Simulation summary

[DFT (PBEsol)] alpha-cristobalite SiO₂ (101) surface carrying 4.9 × 10¹⁴ single silanols/cm², band of the O-H stretch of weakly hydrogen-bonded OH bonded to Hf and Si (one mode per cell) at the reacting site after the step Ge-O-H* + Hf(NMe2)4 → Ge-O-Hf(NMe2)3* + HNMe2 (earlier: GeCl4 binds at O-H and loses Cl as HCl, then H2O replaces the grafted group's Cl with OH, releasing HCl (three times)), 1.6 nm² cell (remark: not checked against measurements; the product may have lower forms; rough, from few k-points): IR intensity per cell summed over both in-plane directions = 370 km/mol